DFT results

Formula; Space group; Case; Theory; Remark; Result
spinel Co3O4; -; neutral cobalt vacancy (6-fold site), 28-atom supercell, O-rich conditions; AM05; doubtful: it includes the strain energy of another functional's geometry; formation energy -0.64 eV
Ba2BiPbO6; C2/m; -; MS2; -; theoretical band gap 0.00 eV
LaMn2Si2; I4/mmm; (101) surface, 3.7 Å film; PBEsol; -; "mean distance to the nearest neighbour 2.472 Å; distance between the film's outermost nuclei 2.783 Å; shortest distance between two atoms 2.323 Å"
Sb2Se2Te; R-3m; free-standing 2D crystal, 2L; PBE+D3(BJ); -; cleavage energy 0.43 J/m²